Calculated properties

Within DFT-r2SCAN, MgZn5O6 (P31m) is found to have a V/N of 12 Å³/atom. Fe6Ga (R-3m) was studied in DFT-r2SCAN, where its formation energy per atom equals -0.1 eV/atom. Within DFT-r2SCAN, MgCoAlO4 (P4_122) is found to have a calculated energy gap of 2.2 eV. Ra4HgSb (Cmmm) was studied in r²SCAN+D4, where its formation energy per atom equals -0.6 eV/atom. TiWN2 (P6_3/mmc) was studied in DFT-r2SCAN, where its net spin moment equals 0.0 μB per atom. silicon diselenide (SiSe2) (P2_1/c) was studied in DFT-r2SCAN, where its ε_∞ (r2SCAN) equals 5.27. Within BEEF-vdW against the same mixture, NdMg5Ni (Cmcm) (compare: mixture) is found to have a formation energy from competing phases (BEEF-vdW) of -5 meV atom⁻¹. Within DFT-r2SCAN, a (0001)-oriented surface of Pb2ScHf6N6 (P-3m1) is found to have an electron work function of 4.4 eV.